First-principles data

DFT-r2SCAN run on PbHgCaSr in F-43m finished: electronic density of states N(E_F) with SO coupling = 0.017 per eV per atom